First-principles data

At the r²SCAN+rVV10 shifted to the HSE06 gap level, CeIBrF (R3m) shows a refractive index perpendicular to the c axis at 589 nm of 1.89 and a n (E ∥ c, λ = 589 nm) of 1.91.
According to r²SCAN+rVV10 shifted to the HSE06 gap, K₂SmTmTe₄ (P2/m, monoclinic) has a RI (λ = 589 nm, ⊥ ab plane) of 2.59, an index of refraction for a-polarized light (589 nm) of 2.93 and an index of refraction along b at a wavelength of 589 nm of 2.93.
According to r²SCAN+U shifted to the HSE06 gap, HgNi₂TeO₆ (R3, rhombohedral) has a refractive index perpendicular to the c axis at 589 nm of 2.26 and a n (E ∥ c, λ = 589 nm) of 2.19.
According to r²SCAN+rVV10 shifted to the HSE06 gap, Na₄BiH (C2/m, monoclinic) has a principal index of refraction at λ = 589 nm with vibration direction 23° from c of 3.26, a n(589 nm) at 11° from the a axis of 3.41 and an index of refraction along b at a wavelength of 589 nm of 3.72.
According to r²SCAN+rVV10 shifted to the HSE06 gap, C₇H₅AlCl₂O₂ (P1̄, triclinic) has a n(589 nm) at 20° from the a axis of 1.56, a principal refractive index at 589 nm (19° from b) of 1.82 and a principal index of refraction at λ = 589 nm with vibration direction 29° from c of 1.91.
At the r²SCAN shifted to the HSE06 gap level, Sr7W4O19 (C2/m) shows a n(589 nm) at 6° from the a axis of 2.10, an index of refraction along b at a wavelength of 589 nm of 2.16 and a refractive index n for 589 nm light polarised almost normal to the a–b plane of 2.17.
According to r²SCAN shifted to the HSE06 gap, Ba₁₁Os₄O₂₄ (I4₁/a, tetragonal) has a refractive index perpendicular to the c axis at 589 nm of 2.35 and a n (E ∥ c, λ = 589 nm) of 2.31.
At the r²SCAN+U shifted to the HSE06 gap level, SrCaVF6 (P-31c) shows a refractive index perpendicular to the c axis at 589 nm of 1.47 and a n (E ∥ c, λ = 589 nm) of 1.45.
At the r²SCAN+rVV10 shifted to the HSE06 gap level, C₂₂H₁₆CuN₁₀O₆ (P1̄, triclinic) shows a principal index of refraction at λ = 589 nm with vibration direction 47° from c of 1.57, a principal refractive index at 589 nm (30° from b) of 2.00 and a n(589 nm) at 32° from the a axis of 2.09.
According to r²SCAN+U shifted to the HSE06 gap, Fe₃CrV₄O₁₆ (C2, monoclinic) has a principal index of refraction at λ = 589 nm with vibration direction 31° from c of 2.29, an index of refraction along b at a wavelength of 589 nm of 2.35 and a n(589 nm) at 48° from the a axis of 2.38.
At the r²SCAN shifted to the HSE06 gap level, Ag₂Pb₂NpO₆ (C2/m, monoclinic) shows a n (E ∥ c, λ = 589 nm) of 2.08, an index of refraction for 589 nm light polarized perpendicular to the bc-plane of 2.16 and an index of refraction along b at a wavelength of 589 nm of 2.21.
At the r²SCAN shifted to the HSE06 gap level, K₃AmF₈ (I4/mmm, tetragonal) shows a refractive index perpendicular to the c axis at 589 nm of 1.62 and a n (E ∥ c, λ = 589 nm) of 1.65.